Calculated properties

HfSn2O6 [Pnnm], neutral O vacancy, O-rich
functional: PBEsol
energy of formation: 4.2 eV

LiNiAsO4 [Pnma], neutral O vacancy, O-rich
functional: r2SCAN
energy of formation: 2.6 eV

Na4MgSi2Se6 [C2, No. 5], neutral selenium vacancy, at the Se-rich extreme
functional: r2SCAN
energy of formation: 2.7 eV

LiSb2(PO4)3 [P21/c], neutral Sb vacancy, Sb-rich
functional: r²SCAN+rVV10
energy of formation: 3.9 eV

Mg2ZnO3 [Immm], neutral O vacancy, O-rich
functional: r2SCAN
energy of formation: 6.0 eV

iron orthotantalate [I4_1md, No. 109], neutral oxygen vacancy, at the O-rich extreme
functional: r2SCAN
energy of formation: 4.1 eV

double perovskite Sm2NiMnO6, neutral oxygen vacancy, at the O-rich extreme
functional: r2SCAN
energy of formation: 4.3 eV

Gd3FeO6 [Cmc2_1, No. 36], neutral iron vacancy, at the Fe-rich extreme
functional: r²SCAN+U
energy of formation: 6.7 eV

V2IrB2 [Pnnm, No. 58], neutral vanadium vacancy, at the V-rich extreme
functional: r2SCAN
energy of formation: 3.0 eV

cubic double perovskite Sr2AlSbO6, neutral oxygen vacancy, at the O-rich extreme
functional: r2SCAN
energy of formation: 4.2 eV

AgSc5S8 [F-43m, No. 216], neutral scandium vacancy, at the Sc-rich extreme
functional: r2SCAN
energy of formation: 7.7 eV

AgAlSnS4 [P4322], neutral S vacancy, S-rich
functional: r2SCAN
energy of formation: 1.9 eV